[transition-state theory on rev-vdW-DF2//r2SCAN+rVV10 (no better than guessing on published processes)] TiN(111) having a complete layer of O at the next N positions with H on one O in three, as against amorphous SiO2 with 4.1 OH/nm², initial uptake of Hf(NO3)4 with no inhibitor, precursor at 10 Pa (remark: this method missed its lab check on sticking probabilities; first steps on ideal surfaces, not a film's selectivity; one patch of a glass that a learned potential made; the limits are for a further step that takes 1 s or no time; the slab has a lower form; this approach missed its lab check on selectivity; uptake on oxidised TiN is rough): lower limit of log10(uptake rate on oxidized TiN / uptake rate on SiO2) at 150 °C = 0.8, upper limit of log10 of the uptake rate on oxidised TiN over that on SiO2 at 150 °C = 4.7